formula; system; theory; remark; mean O 1s ΔBE (initial state, same atoms, defective minus defect-free) [eV]
amorphous InGaZnO4; "13 O atoms (those within 4 Å of the defect) at an O vacancy holding one H (charge +1; as H on metal; the missing O was bonded to 2 In and 1 Zn; nearest metals In at 2.1 Å, In at 2.1 Å, Zn at 2.3 Å, Ga at 2.9 Å and Zn at 3.1 Å)"; r²SCAN; "not checked against measurements; a learned potential made the glass; the structure isn't a minimum in HSE06; without the cell's charged background, about 0.2 eV higher per unit of positive charge"; 0.18